K6 Mn1 O4 in P63mc (↑↓↑↓ spin stacking of (0001) planes) was studied in PBEsol, where its computed energy band gap equals 0.00 eV.
In3 N1 P1 Sb1 in P3m1 was studied in PBEsol, where its ΔE_f equals 0.14 eV/atom.
InGaAlSb3 in Imm2 (-1% uniaxial strain along [001]) was studied in PBEsol, where its E_strain equals 0.450 meV atom⁻¹ and its uniaxial stress σ (positive in tension) equals -0.464 GPa.
Li1 S3 Sb1 in R3c was studied in PBEsol (remark: doubtful), where its electron band mass equals 0.57 m₀.
Within WC, an ultrathin sheet of Hf1 S1 Te1 (biaxial strain ε_∥ = +1%) is found to have a lowest Γ-point phonon frequency excluding acoustic modes (imaginary reported as negative) of 90.41 cm-1.
Within MACE-MPA-0 (machine-learned potential), Ge1 O8 Ta3 in I-42m (remark: without LO-TO splitting) is found to have a highest-frequency Γ mode without LO–TO splitting of 729 cm-1.
HfO2 in P42/nmc (+1% biaxial strain in the (001) plane) was studied in rSCAN, where its E_strain equals 3.981 meV atom⁻¹ and its direction-averaged in-plane stress σ_ip (positive for tension) equals 6.170 GPa.
ordered Zr0.5Ti0.5Si in Pmmn was studied in PBEsol, where its ΔE_f equals -0.64 eV/atom.